{"formula": "niobium iron antimonide (NbFeSb)", "sg": "F-43m", "case": "+1.5% uniaxial strain along [001]", "xc": "PBEsol", "E(ε) − E(0) [meV per atom]": 3.369, "uniaxial stress (tension positive) [GPa]": 4.178}
{"formula": "tetragonal AgNbO3", "case": "+2% biaxial strain in the (001) plane", "xc": "PBEsol", "E(ε) − E(0) [meV per atom]": 9.640, "mean in-plane stress σ_∥ (positive = tensile) [GPa]": 6.692}
{"formula": "manganese iron selenide (MnFeSe2)", "sg": "P-3m1", "case": "-1.6% uniaxial strain along [0001]", "xc": "PET-OMat-S (machine-learned potential)", "E(ε) − E(0) [meV per atom]": 1.952, "uniaxial stress (tension positive) [GPa]": -2.421}
{"formula": "SnSi3", "sg": "Fmm2", "case": "+3.6% shear strain between [100] and [001]", "xc": "PBEsol", "E(ε) − E(0) [meV per atom]": 3.757, "shear component of the stress tensor [GPa]": 1.364}
{"formula": "niobium phosphide (NbP)", "sg": "I4_1md", "case": "+3% uniaxial strain along [001], other dimensions held", "xc": "PBE", "E(ε) − E(0) [meV per atom]": 11.22, "uniaxial stress (tension positive) [GPa]": 7.347}
{"formula": "IrPtCu9Al", "sg": "Imm2", "case": "-1.5% biaxial strain in the (001) plane", "xc": "MACE-MPA-0 (machine-learned potential)", "E(ε) − E(0) [meV per atom]": 1.983, "mean in-plane stress σ_∥ (positive = tensile) [GPa]": -1.787}
{"formula": "GeSnSi4N8", "sg": "P1", "case": "+1.2% uniaxial strain along [100]", "xc": "GFN1-xTB (tight binding)", "E(ε) − E(0) [meV per atom]": 1.169, "uniaxial stress (tension positive) [GPa]": 2.784}
{"formula": "2H-Ge", "case": "+3.6% shear strain between [11-20] and [0001]", "xc": "PBE", "E(ε) − E(0) [meV per atom]": 3.460, "shear component of the stress tensor [GPa]": 1.287}